Calculated properties

## As on Se's site in free-standing monolayer PdSe2 (pentagonal)
r2SCAN+rVV10 + spin-orbit coupling results
remark: such values missed their lab check
transition level ε(0/1+) measured from the VBM: -0.18 eV
transition level ε(0/1+) measured down from the CBM: 1.78 eV
position of the +1/0 defect transition level relative to E_vac: -5.78 eV
transition level ε(1-/0) measured from the VBM: 1.02 eV
transition level ε(1-/0) measured down from the CBM: 0.58 eV
position of the 0/-1 defect transition level relative to E_vac: -4.58 eV

## c-BN, antisite nitrogen on the boron sublattice (N_B), net spin 1 μB at charge -1 and 0 μB at charge -2, in a metastable form at charge -1
HISS results
remark: this method missed its lab check
transition level ε(2-/1-) measured from the VBM: 5.08 eV
transition level ε(2-/1-) measured down from the CBM: 1.57 eV

## dysprosium oxide (Dy₂O₃) in Ia-3, #206, platinum replacing dysprosium, on the 24d site with 6 O neighbours at a mean 2.28 Å
G0W0 from r2SCAN + r2SCAN relaxation energies results
remark: spin-orbit coupling matters here, and is left out; less sure for a partly filled d or f shell; the host's gap may be too narrow; a doubtful quasiparticle; not converged with the cell's size; not checked against measurements
transition level ε(3-/1-) measured from the VBM: 3.91 eV

## monoclinic HfO2 in P21/c, Ba on Hf's site next to a vacancy of O, on the O site with 3 Hf neighbours at a mean 2.08 Å, net spin 0 μB at charge +2 and 1 μB at charge +1
HSE06 results
remark: one charge is never the lowest (negative U)
transition level ε(1+/2+) measured from the VBM: 1.22 eV
transition level ε(1+/2+) measured down from the CBM: 4.50 eV

## amorphous Si2N2O with one added Zn atom, mean over cells' lowest sites
HSE06 on r2SCAN geometries results
remark: not checked against measurements; a learned potential made the glass; the guest binds to a flaw of the glass in some cells
transition level ε(0/2+) measured from the VBM: 1.75 eV

## fluorite CaF2, calcium vacancy (V_Ca), net spin 0 μB at charge 0 and 1 μB at charge -1
HSE06 results
transition level ε(1-/0) measured from the VBM: 1.65 eV
transition level ε(1-/0) measured down from the CBM: 7.79 eV

## InP (indium phosphide), phosphorus–beryllium complex (P_In–Be_In), in its lowest form at each charge
HSE06 results
transition level ε(1-/0) measured from the VBM: 1.25 eV
linear pressure coefficient of ε(0/-1) − E_VBM: 19 meV/GPa
pressure coefficient of the energy separation from the (0/-1) level up to the CBM: 70 meV/GPa

## rhombohedral LaAlO3 in R-3c, hydrogen–hafnium complex (H_i–Hf_Al), in its lowest form at each charge
r2SCAN results
remark: not checked against measurements
transition level ε(0/1+) measured from the VBM: 1.24 eV

## Al7BN8 in Cm, cadmium on the boron site (Cd_B), an ordered alloy
DD-RSH-CAM results
remark: a charge may not be stable; this method missed its lab check
transition level ε(0/1+) measured from the VBM: 0.53 eV
transition level ε(0/1+) measured down from the CBM: 5.37 eV
transition level ε(1-/0) measured from the VBM: 1.22 eV
transition level ε(1-/0) measured down from the CBM: 4.67 eV

## Ge, indium–gallium complex (In_Ge–Ga_Ge), net spin 1 μB at charge -1 and 0 μB at charge -2
r2SCAN results
remark: a lower electronic state was found; the pair isn't bound at some charges; this method missed its lab check
transition level ε(2-/1-) measured from the VBM: 0.27 eV
transition level ε(2-/1-) measured down from the CBM: 0.17 eV

## α-quartz SiO2 in P3221, C on O's site next to Ge on Si's site, in its lowest form at each charge
DD-r2SCAN results
remark: not checked against measurements
transition level ε(1-/0) measured from the VBM: 6.65 eV
linear pressure coefficient of ε(0/-1) − E_VBM: -6 meV/GPa
pressure coefficient of the energy separation from the (0/-1) level up to the CBM: 135 meV/GPa

## HfZrO4 in P21, interstitial Fe, an ordered alloy
HSE06 results
remark: a lower state may be missing; less sure for a partly filled d or f shell; the host's gap may be too narrow; this method missed its lab check
transition level ε(3+/4+) measured from the VBM: 1.16 eV
transition level ε(3+/4+) measured down from the CBM: 4.57 eV
transition level ε(2+/3+) measured from the VBM: 2.04 eV
transition level ε(2+/3+) measured down from the CBM: 3.70 eV
transition level ε(1+/2+) measured from the VBM: 3.21 eV
transition level ε(1+/2+) measured down from the CBM: 2.53 eV

## alpha-Al2O3 in R-3c, Ga on Al's site next to interstitial H, net spin 0 μB at charge -1 and 1 μB at charge -2
DD-r2SCAN results
transition level ε(2-/1-) measured from the VBM: 8.99 eV
transition level ε(2-/1-) measured down from the CBM: 1.16 eV

## HfSiO4 in I41/amd, Sc on Hf's site, net spin 2 μB at charge +1 and 1 μB at charge 0
DD-r2SCAN results
remark: the same atoms are lower as another defect
transition level ε(0/1+) measured from the VBM: 0.88 eV
transition level ε(0/1+) measured down from the CBM: 7.70 eV

## ZrSiO4 in I41/amd, Pb on Si's site
G0W0 from r2SCAN + r2SCAN relaxation energies results
remark: spin-orbit coupling matters here, and is left out; a charge may not be stable; the host's gap may be too narrow; not converged with the cell's size; not checked against measurements
transition level ε(1-/0) measured from the VBM: 4.25 eV
transition level ε(2-/1-) measured from the VBM: 4.21 eV

## A-La2O3, palladium interstitial (Pd_i)
r2SCAN with HSE06 band edges results
remark: a lower state may be missing; less sure for a partly filled d or f shell; r2SCAN misplaces the host's 4f levels; the host's gap may be too narrow
transition level ε(2-/0) measured from the VBM: 4.10 eV
transition level ε(2-/0) measured down from the CBM: 1.18 eV

## ZnSe (zinc selenide), phosphorus on the selenium site (P_Se), in its lowest form at each charge
HSEsol results
remark: not checked against measurements
transition level ε(0/1+) measured from the VBM: 0.17 eV
linear pressure coefficient of ε(+1/0) − E_VBM: -121 meV/GPa
pressure coefficient of the energy separation from the (+1/0) level up to the CBM: 188 meV/GPa

## wurtzite AlN in P63mc, vanadium (V, which isn't a vacancy) on Al's site, in its lowest form at each charge
r2SCAN results
remark: not checked against measurements
transition level ε(0/1+) measured from the VBM: 2.00 eV
linear pressure coefficient of ε(+1/0) − E_VBM: 11 meV/GPa
pressure coefficient of the energy separation from the (+1/0) level up to the CBM: 31 meV/GPa

## rhombohedral BaTiO3 in R3m, ruthenium interstitial (Ru_i)
HSE06 results
remark: a lower state may be missing; less sure for a partly filled d or f shell; the host's gap is unsure; this method missed its lab check
transition level ε(0/1+) measured from the VBM: 3.33 eV
transition level ε(0/1+) measured down from the CBM: 0.83 eV

## bixbyite In2O3, vacancy–nitrogen complex (V_In–N_O), on the In site with 6 O neighbours at a mean 2.19 Å, net spin 1 μB at charge +1 and 2 μB at charge 0, in a metastable form at charge +1
HSE06 results
remark: one charge is never the lowest (negative U)
transition level ε(0/1+) measured from the VBM: 1.84 eV
transition level ε(0/1+) measured down from the CBM: 0.77 eV

## Si2ON2 in Cmc21, boron on the oxygen site (B_O)
DD-RSH-CAM results
remark: the host's gap may be too wide
transition level ε(2-/1-) measured from the VBM: 6.38 eV
transition level ε(2-/1-) measured down from the CBM: 1.74 eV

## beta-Ga2O3 in C2/m, bromine on the oxygen site (Br_O), on the O site with 3 Ga neighbours at a mean 1.91 Å, net spin 0 μB at charge +3 and 1 μB at charge +2
HISS results
remark: one charge is never the lowest (negative U); this method missed its lab check
transition level ε(2+/3+) measured from the VBM: 1.11 eV
transition level ε(2+/3+) measured down from the CBM: 4.28 eV

## ceria (CeO2) in Fm-3m, beryllium on the cerium site (Be_Ce)
DD-RSH-CAM results
remark: r2SCAN misplaces the host's 4f levels; a charge may not be stable
transition level ε(3+/4+) measured from the VBM: 1.55 eV
transition level ε(3+/4+) measured down from the CBM: 3.58 eV
transition level ε(2+/3+) measured from the VBM: 1.78 eV
transition level ε(2+/3+) measured down from the CBM: 3.36 eV

## rhombohedral YOF in R-3m, vanadium (V, which isn't a vacancy) on Y's site
G0W0 from r2SCAN + r2SCAN relaxation energies results
remark: less sure for a partly filled d or f shell; the host's gap may be too narrow; not converged with the cell's size; not checked against measurements
transition level ε(1+/2+) measured from the VBM: 2.65 eV